First-principles data

According to PBEsol, wurtzite ZnTe has a lowest ω_opt(Γ) (< 0 if imaginary) of 43.31 cm^-1.